Computed values

Formula & System & Functional & Remark & r(O···Si) of the scissile bond in the transition structure [Å] & Magnitude of the TS imaginary frequency with the slab atoms held fixed [cm^-1] & Bader charge on the adsorbate in the transition state (net) [e] & ZPE(TS) − ZPE(reactant state) [eV] \\
\hline
SiHOC(CH$_3$)(CHC(CH$_3$)(O))* → acac* + SiH* on Ni/Si-terminated NiSi(111) & acac: acetylacetonate & rev-vdW-DF2 & - & 2.30 & 92 & -1.74 & -0.04 \\
breakdown of SiH$_3$OH already adsorbed on molybdenum (321) into SiH$_3$* and OH* & - & rev-vdW-DF2 & it probably has a faster way to split & 2.41 & 107 & -1.03 & -0.04 \\
reaction SiO* → O* + Si* on Mo/Si-terminated tetragonal MoSi2(110) & - & rev-vdW-DF2 & - & 2.34 & 142 & -1.12 & -0.02 \\